First-principles data

Crystal; Symmetry; Case; Method; Result
Mg2BiO4; I41/amd; -; r2SCAN+SOC; DOS within ~0.4 eV of E_F 0.278 states/eV per atom
orthorhombic zinc metagermanate; Ibam; -; DFT-PBEsol; hole conductivity effective mass (directional harmonic mean) 1.450 m₀
tetragonal AgPt12Mg3; P4/mmm; point defect Li_Mg (site 1 of 2), on 1 of 6 sublattice sites; DFT-PBEsol; energy of substitution 0.8 eV
WCoRh; Imm2; -; hybrid DFT (HSE06); magnetic moment per atom 0.6 μB per atom